Computed values

We ran DFT-r2SCAN on a (111)-oriented surface of L12-ordered CrPt3 (4.5 Å film) (remark: doubtful) and found that its workfunction is 5.16 eV.
We ran r2SCAN+rVV10 on a cobalt atom occupying a silicon lattice site in VSi2 (vanadium disilicide) [#153] (1 in 18) (remark: doubtful: it includes the strain energy of another functional's geometry) and found that its substitutional energy is 1.48 eV.
We ran DFT-r2SCAN on a (010)-oriented surface of ordered NbW0.5Mo1.5 [#65] (6.7 Å film) and found that its surface energy σ is 3.11 J/m^2.
We ran PET-OMAD-S (machine-learned potential) on a (101)-oriented surface of Ta2W3 [#123] (12.5 Å film) and found that its surface energy σ is 3.67 J/m^2.